Relaxed structures from a DFT study of interstitial H in amorphous In-Zn oxide (In:Zn = 1:5)

They can include metastable forms and reference structures, such as a clean host or a free molecule. Learned potentials proposed many of the starting structures, and made any amorphous part.

A periodic cell (HIn12O78Zn60, charge +1), relaxed in r2SCAN:
151
Lattice="12.3083 0 0 0 12.3083 0 0 0 12.3083" pbc="T T T"
O 5.719 6.982 0.029
O 1.506 9.673 0.022
O 0.458 0.291 0.126
O 2.901 4.961 0.103
Zn 7.66 6.417 0.243
Zn 8.183 11.245 0.312
O 9.513 5.572 0.42
Zn 9.355 1.948 0.584
O 0.442 6.802 0.761
Zn 5.972 2.176 0.889
O 3.278 8.06 1.002
Zn 11.21 11.806 1.046
O 3.061 1.476 1.119
O 5.015 3.827 1.281
Zn 3.062 9.998 1.284
O 4.772 10.931 1.345
Zn 3.086 3.407 1.448
O 7.804 2.804 1.482
In 0.275 8.785 1.505
In 2.302 6.241 1.646
O 10.438 8.127 1.618
Zn 5.046 7.649 1.709
Zn 1.397 0.597 1.787
In 11.122 5.969 1.775
Zn 8.591 4.468 1.941
O 10.246 0.91 2.032
O 8.258 10.769 2.193
O 6.004 0.923 2.396
O 7.335 5.909 2.355
O 11.752 10.47 2.352
O 1.845 4.382 2.51
Zn 6.36 10.652 2.465
O 2.413 11.326 2.614
In 4.138 0.237 2.714
O 10.32 4.148 2.718
Zn 5.539 4.91 2.813
O 4.172 6.314 2.942
O 6.175 8.677 2.895
Zn 9.863 9.607 2.852
Zn 11.158 2.317 3.059
Zn 7.731 7.568 3.152
O 1.473 8.311 3.223
Zn 9.048 12.26 3.204
Zn 7.033 2.274 3.338
O 0.413 1.078 3.415
O 12.01 5.926 3.727
Zn 11.986 11.548 3.96
Zn 2.096 10.04 4.064
O 5.885 3.581 4.23
Zn 1.329 4.641 4.28
Zn 3.184 7.229 4.298
O 8.165 1.136 4.419
O 8.932 8.408 4.358
O 10.156 11.073 4.357
O 5.658 11.165 4.412
Zn 10.671 4.744 4.556
Zn 0.425 7.433 4.647
Zn 5.503 9.188 4.627
O 3.6 0.96 4.767
O 3.543 9.034 4.891
O 10.894 2.805 5.004
In 1.552 1.147 5.225
O 1.148 11.298 5.28
O 1.983 6.181 5.38
Zn 7.097 12.172 5.401
Zn 4.705 2.466 5.49
O 1.464 3.234 5.563
Zn 9.269 2.089 5.684
Zn 8.553 7.166 5.769
O 11.856 8.713 5.768
Zn 6.383 4.445 5.916
In 9.877 9.795 5.944
Zn 4.489 11.86 5.875
O 10.095 5.858 5.996
O 7.978 3.398 6.443
O 5.752 8.587 6.447
O 5.829 1.092 6.479
Zn 12.107 2.921 6.536
O 8.039 10.89 6.54
O 7.285 6.01 6.577
O 4.536 4.012 6.711
Zn 2.893 5.157 6.826
Zn 3.777 8.77 6.819
Zn 0.645 10.083 6.783
Zn 11.139 7.287 6.919
O 0.83 1.31 7.319
O 9.404 8.203 7.326
O 11.185 10.843 7.433
O 9.237 1.297 7.474
In 9.088 4.78 7.489
Zn 6.509 10.067 7.454
Zn 6.028 7.074 7.582
O 4.622 10.998 7.639
Zn 7.29 1.935 7.675
O 3.67 6.888 7.657
O 2.197 9.397 7.784
Zn 9.293 11.774 7.818
O 10.941 3.703 7.878
O 0.068 6.847 8.234
Zn 1.854 7.543 8.337
Zn 5.075 0.497 8.395
O 1.823 4.332 8.359
Zn 12.292 0.017 8.454
Zn 1.949 2.374 8.521
Zn 12.268 4.94 8.481
Zn 4.668 3.578 8.666
O 3.766 1.782 8.97
Zn 10.108 2.224 8.958
O 6.508 3.165 9.029
O 6.879 0.348 9.068
O 7.13 9.208 9.08
Zn 3.319 10.336 9.19
O 9.062 5.749 9.343
O 6.275 6.628 9.423
In 8.832 7.882 9.361
Zn 11.22 9.98 9.384
Zn 4.239 6.689 9.54
O 9.418 10.873 9.497
O 0.61 10.877 9.563
Zn 7.199 4.848 9.726
O 11.305 1.015 9.862
Zn 7.499 11.018 9.856
O 8.866 3.104 10.133
O 4.127 4.819 10.088
O 4.138 8.71 10.167
O 1.883 6.974 10.281
O 10.782 8.335 10.335
Zn 12.195 7.054 10.386
Zn 7.232 1.777 10.451
O 12.083 5.084 10.484
O 1.681 2.554 10.631
In 1.993 4.756 10.566
O 3.349 11.62 10.779
Zn 10.038 12.2 10.798
In 6.159 8.473 10.877
In 3.394 1.446 11.128
In 10.149 4.452 11.065
Zn 1.312 11.274 11.271
Zn 12.277 1.933 11.399
O 8.223 7.97 11.435
Zn 2.686 8.286 11.458
O 5.457 1.293 11.553
O 6.67 10.495 11.557
O 8.436 0.673 11.691
O 6.942 4.715 11.67
Zn 5.132 11.611 11.851
Zn 4.906 5.088 11.984
H 7.279 3.933 12.132
Zn 9.88 8.775 12.121
O 10.091 10.735 12.185
O 10.92 2.919 12.285

A periodic cell (HIn12O78Zn60, charge +1), relaxed in HSE06:
151
Lattice="12.3083 0 0 0 12.3083 0 0 0 12.3083" pbc="T T T"
O 5.715 6.994 0.017
O 1.507 9.665 0.034
O 0.453 0.276 0.128
O 2.892 4.952 0.084
Zn 7.66 6.42 0.235
Zn 8.181 11.243 0.31
O 9.536 5.578 0.414
Zn 9.345 1.94 0.604
O 0.449 6.802 0.8
Zn 5.956 2.182 0.898
O 3.268 8.052 1.011
Zn 11.204 11.794 1.048
O 3.056 1.471 1.119
O 5.007 3.836 1.272
Zn 3.065 9.996 1.287
Zn 3.082 3.404 1.433
O 4.771 10.939 1.353
O 7.796 2.819 1.488
In 0.29 8.781 1.518
In 2.31 6.221 1.622
O 10.457 8.132 1.606
Zn 5.042 7.641 1.704
Zn 1.394 0.587 1.784
In 11.123 5.983 1.785
Zn 8.599 4.481 1.931
O 10.243 0.901 2.041
O 8.247 10.768 2.191
O 7.34 5.922 2.343
O 11.758 10.462 2.35
O 5.977 0.94 2.409
O 1.855 4.385 2.501
Zn 6.35 10.645 2.486
O 2.425 11.327 2.62
In 4.126 0.246 2.7
O 10.324 4.166 2.709
Zn 5.539 4.908 2.807
O 4.163 6.307 2.927
O 6.152 8.674 2.909
Zn 9.87 9.603 2.85
Zn 11.155 2.318 3.056
Zn 7.713 7.584 3.145
O 1.471 8.333 3.237
Zn 9.051 12.247 3.211
Zn 7.031 2.271 3.341
O 0.415 1.073 3.416
O 12.008 5.929 3.723
Zn 11.984 11.548 3.955
Zn 2.103 10.05 4.076
O 5.891 3.59 4.233
Zn 1.347 4.64 4.271
Zn 3.168 7.237 4.266
O 8.935 8.402 4.346
O 8.165 1.132 4.418
O 10.159 11.058 4.358
O 5.669 11.161 4.428
Zn 10.682 4.745 4.551
Zn 0.43 7.429 4.646
Zn 5.491 9.193 4.646
O 3.594 0.961 4.762
O 3.539 9.027 4.899
O 10.879 2.809 4.996
In 1.555 1.143 5.215
O 1.145 11.306 5.28
O 1.994 6.176 5.366
Zn 7.102 12.175 5.41
Zn 4.707 2.471 5.483
O 1.451 3.215 5.541
Zn 9.256 2.096 5.686
Zn 8.593 7.165 5.766
O 11.855 8.707 5.773
Zn 6.383 4.449 5.925
In 9.881 9.794 5.942
Zn 4.495 11.871 5.872
O 10.117 5.861 5.997
O 5.83 1.099 6.478
Zn 12.102 2.9 6.521
O 7.984 3.414 6.458
O 7.3 6.019 6.546
O 5.738 8.587 6.466
O 8.044 10.883 6.538
O 4.54 4.01 6.717
Zn 2.895 5.163 6.83
Zn 3.758 8.726 6.818
Zn 0.641 10.088 6.782
Zn 11.14 7.301 6.936
O 0.835 1.305 7.312
O 9.408 8.216 7.33
O 11.172 10.848 7.419
O 9.232 1.304 7.476
In 9.105 4.792 7.471
Zn 6.505 10.071 7.455
Zn 6.107 7.099 7.591
O 4.628 11.014 7.643
Zn 7.293 1.944 7.681
O 3.626 6.884 7.67
O 2.195 9.403 7.791
Zn 9.287 11.779 7.807
O 10.945 3.709 7.858
O 0.064 6.838 8.244
Zn 5.085 0.505 8.392
O 1.819 4.322 8.362
Zn 1.841 7.557 8.367
Zn 12.269 0.027 8.453
Zn 1.954 2.367 8.519
Zn 12.268 4.931 8.491
Zn 4.677 3.573 8.675
Zn 10.103 2.247 8.949
O 3.769 1.781 8.976
O 6.514 3.156 9.045
O 6.883 0.339 9.07
O 7.14 9.196 9.077
Zn 3.347 10.333 9.18
O 9.056 5.76 9.305
O 6.28 6.62 9.421
In 8.835 7.873 9.361
Zn 11.197 9.989 9.383
Zn 4.258 6.684 9.517
O 9.413 10.896 9.494
O 0.578 10.887 9.564
Zn 7.238 4.831 9.742
O 11.292 1.033 9.857
Zn 7.502 11.009 9.863
O 8.88 3.138 10.137
O 4.123 4.823 10.085
O 4.146 8.704 10.173
O 1.866 6.969 10.298
O 10.77 8.331 10.32
Zn 12.18 7.04 10.369
Zn 7.221 1.766 10.453
O 12.079 5.07 10.491
O 1.695 2.549 10.64
In 2 4.754 10.552
O 3.343 11.621 10.778
Zn 10.024 12.217 10.794
In 6.165 8.467 10.867
In 3.392 1.433 11.118
In 10.173 4.428 11.1
Zn 1.304 11.254 11.266
Zn 12.284 1.916 11.398
O 8.222 7.969 11.425
Zn 2.691 8.276 11.464
O 5.439 1.291 11.564
O 6.663 10.485 11.553
O 8.427 0.68 11.696
O 6.948 4.716 11.681
Zn 5.129 11.608 11.858
Zn 4.906 5.091 11.975
Zn 9.884 8.776 12.11
H 7.278 3.947 12.163
O 10.083 10.741 12.178
O 10.923 2.893 12.296

A periodic cell (In12O78Zn60), relaxed in r2SCAN:
150
Lattice="12.3083 0 0 0 12.3083 0 0 0 12.3083" pbc="T T T"
O 5.711 7.006 0.025
O 0.467 0.301 0.141
O 2.969 4.936 0.106
Zn 7.613 6.289 0.119
O 1.52 9.691 0.053
Zn 8.208 11.289 0.341
O 9.546 5.6 0.412
Zn 9.384 1.953 0.654
O 0.478 6.796 0.807
Zn 6.151 2.315 0.855
O 3.286 8.07 1.038
O 3.042 1.48 1.126
Zn 11.232 11.787 1.054
Zn 3.086 10.013 1.304
O 5.021 3.808 1.377
O 4.787 10.942 1.353
Zn 3.116 3.402 1.486
In 0.305 8.779 1.539
In 2.356 6.216 1.634
O 10.469 8.133 1.643
O 7.899 2.727 1.676
Zn 5.077 7.641 1.718
Zn 1.39 0.598 1.81
Zn 8.568 4.475 1.839
In 11.138 5.96 1.792
O 10.3 0.89 2.069
O 8.277 10.776 2.213
O 6.027 0.923 2.36
O 7.33 5.891 2.397
O 11.78 10.472 2.373
O 1.838 4.378 2.511
Zn 6.371 10.689 2.496
O 2.438 11.348 2.634
In 4.153 0.289 2.682
O 10.311 4.17 2.72
Zn 5.575 4.918 2.86
O 6.195 8.691 2.904
Zn 9.873 9.601 2.872
O 4.184 6.322 2.965
Zn 11.169 2.344 3.067
Zn 7.739 7.553 3.155
Zn 9.069 12.263 3.226
O 1.479 8.337 3.278
O 0.427 1.084 3.443
Zn 7.017 2.232 3.405
O 12.005 5.923 3.768
Zn 11.989 11.558 3.978
Zn 2.119 10.068 4.085
O 5.879 3.559 4.273
Zn 1.331 4.659 4.285
Zn 3.175 7.262 4.29
O 8.933 8.381 4.387
O 10.167 11.047 4.378
O 8.183 1.101 4.462
O 5.706 11.159 4.451
Zn 10.624 4.76 4.568
Zn 5.534 9.185 4.641
Zn 0.427 7.43 4.678
O 3.62 0.953 4.777
O 3.567 9.057 4.905
O 10.921 2.821 5.003
In 1.577 1.144 5.242
O 1.149 11.299 5.304
O 2.001 6.193 5.394
Zn 4.701 2.463 5.52
Zn 7.127 12.157 5.459
O 1.503 3.239 5.558
Zn 9.303 2.091 5.678
Zn 8.541 7.135 5.803
O 11.849 8.69 5.809
Zn 6.401 4.417 5.943
Zn 4.522 11.863 5.889
In 9.881 9.767 5.964
O 10.067 5.824 6.055
O 8.013 3.385 6.443
O 5.846 1.095 6.509
Zn 12.15 2.954 6.521
O 5.762 8.594 6.466
O 7.264 5.991 6.611
O 8.061 10.869 6.584
O 4.53 4.019 6.723
Zn 2.904 5.171 6.841
Zn 3.789 8.785 6.831
Zn 0.651 10.062 6.796
Zn 11.121 7.254 6.955
O 0.861 1.316 7.334
O 9.395 8.193 7.354
O 9.287 1.276 7.452
Zn 6.519 10.053 7.492
O 11.21 10.828 7.46
In 9.065 4.734 7.584
Zn 5.964 7.033 7.566
Zn 7.34 1.942 7.708
O 3.7 6.9 7.686
O 4.64 11.018 7.672
O 2.215 9.401 7.798
Zn 9.342 11.762 7.826
O 10.985 3.708 7.861
O 0.086 6.855 8.254
Zn 5.111 0.524 8.421
O 1.833 4.344 8.37
Zn 1.873 7.554 8.372
Zn 1.972 2.388 8.541
Zn 12.28 4.946 8.513
Zn 0.047 12.301 8.464
Zn 4.693 3.6 8.673
Zn 10.23 2.179 8.904
O 3.791 1.806 8.991
O 6.549 3.252 8.986
O 6.909 0.439 9.121
O 7.152 9.285 9.139
Zn 3.336 10.361 9.216
O 9.067 5.772 9.386
O 6.289 6.718 9.427
In 8.808 7.893 9.387
Zn 11.235 9.995 9.437
O 9.448 10.916 9.529
Zn 4.263 6.727 9.599
O 0.651 10.857 9.591
Zn 7.12 4.927 9.845
O 11.378 0.994 9.879
Zn 7.524 11.1 9.883
O 8.957 3.087 9.99
O 4.137 4.845 10.075
O 4.14 8.742 10.201
O 1.881 6.99 10.314
Zn 12.181 7.045 10.399
O 10.782 8.342 10.359
Zn 7.288 1.941 10.482
O 12.083 5.079 10.51
O 1.701 2.571 10.649
In 2.018 4.772 10.584
O 3.373 11.659 10.804
Zn 10.055 12.247 10.826
In 6.173 8.53 10.923
In 10.104 4.443 11.061
In 3.43 1.487 11.154
Zn 1.353 11.298 11.295
Zn 12.297 1.953 11.419
O 8.222 7.964 11.46
Zn 2.694 8.302 11.491
O 5.488 1.363 11.587
O 6.697 10.552 11.585
O 8.465 0.723 11.718
O 6.957 4.572 11.711
Zn 5.184 11.698 11.899
Zn 5.026 4.99 11.988
Zn 9.87 8.766 12.152
O 10.098 10.738 12.199
O 10.915 2.921 12.284

A periodic cell (HIn12O78Zn60, charge +1), relaxed in r2SCAN:
151
Lattice="12.3083 0 0 0 12.3083 0 0 0 12.3083" pbc="T T T"
O 5.696 7.011 0.013
O 1.489 9.683 0.049
O 0.431 0.321 0.138
O 2.964 4.95 0.098
Zn 7.604 6.324 0.161
Zn 8.172 11.271 0.331
O 9.54 5.635 0.427
Zn 9.345 1.969 0.629
O 0.459 6.809 0.791
Zn 6.103 2.297 0.91
O 3.269 8.07 1.024
Zn 11.192 11.799 1.05
O 2.997 1.492 1.128
Zn 3.046 9.998 1.325
O 4.999 3.813 1.387
O 4.75 10.93 1.369
Zn 3.089 3.415 1.483
In 0.274 8.788 1.541
In 2.336 6.231 1.632
O 10.445 8.149 1.641
O 7.869 2.724 1.679
Zn 5.057 7.655 1.706
Zn 1.346 0.608 1.816
Zn 8.554 4.47 1.827
In 11.133 5.976 1.801
O 10.271 0.917 2.046
O 8.26 10.802 2.208
O 5.999 0.917 2.396
O 7.323 5.895 2.386
O 11.756 10.489 2.365
O 1.811 4.392 2.497
Zn 6.354 10.711 2.495
O 2.398 11.357 2.627
In 4.114 0.294 2.664
O 10.301 4.174 2.703
Zn 5.561 4.932 2.865
O 6.194 8.699 2.868
Zn 9.848 9.626 2.86
O 4.171 6.333 2.963
Zn 11.144 2.351 3.068
Zn 7.735 7.564 3.132
Zn 9.057 12.287 3.219
O 1.472 8.34 3.264
Zn 7.004 2.234 3.419
O 0.397 1.098 3.452
O 12.008 5.923 3.765
Zn 11.972 11.565 3.976
Zn 2.106 10.07 4.079
O 5.863 3.566 4.279
Zn 1.341 4.665 4.28
Zn 3.181 7.265 4.309
O 8.906 8.405 4.379
O 5.713 11.143 4.444
O 10.15 11.068 4.375
O 8.17 1.111 4.477
Zn 10.614 4.769 4.545
Zn 5.529 9.167 4.605
Zn 0.433 7.431 4.666
O 3.611 0.954 4.769
O 3.56 9.072 4.896
O 10.89 2.836 5.009
In 1.57 1.143 5.237
O 1.137 11.305 5.296
O 2.012 6.182 5.404
Zn 7.122 12.137 5.446
Zn 4.704 2.449 5.53
O 1.521 3.241 5.555
Zn 9.277 2.105 5.695
Zn 8.484 7.18 5.795
O 11.834 8.694 5.779
Zn 4.5 11.832 5.841
Zn 6.408 4.412 5.932
In 9.873 9.763 5.943
O 10.04 5.865 5.998
O 5.778 8.574 6.42
O 5.827 1.071 6.517
Zn 12.158 2.978 6.489
O 7.978 3.367 6.521
O 7.254 5.99 6.618
O 8.064 10.864 6.58
O 4.578 3.986 6.787
Zn 2.938 5.146 6.839
Zn 3.814 8.871 6.833
Zn 0.637 10.055 6.766
Zn 11.116 7.259 6.925
O 0.855 1.331 7.339
O 9.391 8.182 7.353
O 9.259 1.259 7.463
In 9.06 4.805 7.517
Zn 5.869 6.994 7.513
Zn 6.53 10.015 7.461
O 11.214 10.822 7.463
O 4.586 10.949 7.609
Zn 7.306 1.86 7.714
O 3.719 6.903 7.657
O 10.972 3.743 7.824
O 2.18 9.376 7.768
Zn 9.36 11.739 7.811
O 0.075 6.85 8.227
Zn 1.869 7.519 8.291
Zn 5.017 0.432 8.377
O 1.851 4.345 8.368
Zn 1.998 2.391 8.528
Zn 12.299 4.943 8.495
Zn 0.078 12.284 8.46
Zn 4.786 3.547 8.721
Zn 10.347 2.149 8.79
O 3.816 1.8 9.017
O 6.818 0.351 9.096
O 7.15 9.257 9.116
O 6.691 3.18 9.161
Zn 3.2 10.334 9.231
O 9.009 5.713 9.398
O 6.22 6.761 9.393
In 8.812 7.88 9.38
Zn 11.243 9.987 9.422
O 9.447 10.908 9.521
H 8.254 3.248 9.635
Zn 4.191 6.737 9.603
O 0.684 10.837 9.582
O 11.377 0.972 9.871
Zn 6.959 5.061 9.904
Zn 7.527 11.04 9.861
O 9.113 2.99 10.041
O 4.19 4.825 10.077
O 4.106 8.762 10.198
O 1.919 6.973 10.265
O 10.787 8.334 10.348
Zn 12.215 7.064 10.375
O 12.095 5.096 10.486
Zn 7.023 1.657 10.582
O 1.676 2.572 10.634
In 2.04 4.76 10.571
O 3.325 11.646 10.8
Zn 10.021 12.255 10.811
In 6.146 8.524 10.897
In 10.13 4.535 11.074
In 3.362 1.458 11.179
Zn 1.294 11.296 11.319
Zn 12.267 1.968 11.41
O 8.211 7.965 11.439
Zn 2.667 8.303 11.485
O 6.665 10.543 11.566
O 8.412 0.717 11.704
O 5.398 1.299 11.674
O 6.982 4.599 11.734
Zn 5.089 11.595 11.88
Zn 5.024 5.001 12.024
Zn 9.86 8.771 12.139
O 10.864 2.942 12.233
O 10.068 10.75 12.186

A periodic cell (HIn12O78Zn60, charge +1), relaxed in HSE06:
151
Lattice="12.3083 0 0 0 12.3083 0 0 0 12.3083" pbc="T T T"
O 5.691 7.03 0.005
O 0.431 0.31 0.137
O 2.951 4.941 0.083
O 1.49 9.678 0.062
Zn 7.604 6.333 0.161
Zn 8.177 11.267 0.324
O 9.562 5.637 0.423
Zn 9.337 1.967 0.637
O 0.467 6.807 0.831
Zn 6.088 2.301 0.925
O 3.255 8.064 1.036
Zn 11.192 11.789 1.048
O 2.999 1.485 1.126
Zn 3.049 9.999 1.327
O 4.992 3.825 1.377
O 4.751 10.937 1.376
Zn 3.087 3.411 1.47
In 2.344 6.211 1.613
O 10.462 8.152 1.632
In 0.287 8.783 1.554
O 7.864 2.735 1.681
Zn 5.051 7.648 1.705
Zn 1.349 0.597 1.812
Zn 8.558 4.48 1.823
In 11.136 5.984 1.81
O 10.27 0.912 2.047
O 8.253 10.798 2.203
O 5.975 0.935 2.408
O 7.324 5.906 2.376
O 11.764 10.483 2.36
O 1.826 4.396 2.496
Zn 6.349 10.697 2.507
O 2.412 11.36 2.634
In 4.108 0.297 2.657
O 10.304 4.191 2.698
Zn 5.561 4.93 2.862
O 6.175 8.695 2.882
Zn 9.856 9.621 2.857
O 4.163 6.328 2.952
Zn 11.14 2.352 3.065
Zn 7.72 7.576 3.132
Zn 9.062 12.275 3.22
O 1.465 8.361 3.279
Zn 7.01 2.233 3.42
O 0.399 1.093 3.452
O 12.006 5.924 3.766
Zn 11.97 11.563 3.97
Zn 2.106 10.08 4.088
O 5.871 3.571 4.283
Zn 1.357 4.664 4.278
Zn 3.168 7.274 4.284
O 8.908 8.392 4.378
O 10.152 11.048 4.371
O 8.175 1.104 4.473
Zn 10.621 4.771 4.546
O 5.718 11.145 4.452
Zn 5.516 9.179 4.619
Zn 0.437 7.426 4.667
O 3.603 0.954 4.768
O 3.555 9.07 4.901
O 10.877 2.837 5.001
In 1.57 1.138 5.227
O 1.132 11.312 5.298
O 2.025 6.179 5.397
Zn 7.127 12.138 5.449
Zn 4.705 2.453 5.521
O 1.508 3.222 5.537
Zn 9.268 2.107 5.696
Zn 8.507 7.175 5.809
O 11.832 8.685 5.787
Zn 4.507 11.842 5.84
Zn 6.411 4.407 5.943
In 9.877 9.755 5.936
O 10.048 5.862 6.012
O 5.766 8.575 6.431
O 5.83 1.075 6.515
Zn 12.15 2.953 6.477
O 7.988 3.378 6.534
O 7.256 5.993 6.609
O 8.07 10.852 6.57
O 4.582 3.982 6.793
Zn 2.946 5.154 6.846
Zn 3.799 8.848 6.829
Zn 0.631 10.056 6.767
Zn 11.114 7.267 6.942
O 0.861 1.323 7.331
O 9.393 8.192 7.361
O 11.198 10.824 7.445
O 9.256 1.262 7.462
In 9.071 4.807 7.517
Zn 5.877 6.992 7.511
Zn 6.539 10.004 7.461
O 4.588 10.96 7.615
Zn 7.312 1.869 7.722
O 3.712 6.904 7.666
O 10.978 3.746 7.812
O 2.18 9.384 7.777
Zn 9.354 11.739 7.793
O 0.082 6.84 8.228
Zn 1.869 7.535 8.314
Zn 5.027 0.44 8.369
O 1.855 4.338 8.373
Zn 2.003 2.384 8.525
Zn 12.305 4.933 8.502
Zn 0.053 12.291 8.459
Zn 4.789 3.541 8.73
Zn 10.333 2.165 8.786
O 3.817 1.795 9.023
O 6.821 0.344 9.094
O 7.162 9.251 9.119
O 6.696 3.177 9.169
Zn 3.252 10.333 9.219
O 9.006 5.719 9.38
O 6.219 6.764 9.391
In 8.807 7.869 9.38
Zn 11.212 9.995 9.421
O 9.441 10.936 9.516
Zn 4.2 6.736 9.603
O 0.641 10.843 9.584
H 8.249 3.26 9.66
O 11.368 0.992 9.864
Zn 6.976 5.068 9.905
Zn 7.528 11.034 9.87
O 9.12 3.021 10.039
O 4.19 4.827 10.078
O 4.114 8.761 10.209
O 1.917 6.968 10.275
Zn 12.208 7.054 10.347
O 10.774 8.325 10.33
O 12.092 5.089 10.488
Zn 7.006 1.644 10.579
O 1.691 2.572 10.641
In 2.048 4.756 10.56
O 3.322 11.649 10.8
Zn 10.01 12.273 10.804
In 6.154 8.521 10.89
In 10.144 4.528 11.091
In 3.36 1.447 11.172
Zn 1.287 11.276 11.31
Zn 12.272 1.959 11.41
O 8.211 7.966 11.431
Zn 2.671 8.298 11.494
O 6.659 10.535 11.565
O 8.403 0.723 11.704
O 5.384 1.303 11.677
O 6.988 4.617 11.734
Zn 5.09 11.598 11.888
Zn 5.03 5.006 12.019
Zn 9.868 8.768 12.128
O 10.862 2.931 12.23
O 10.065 10.754 12.175
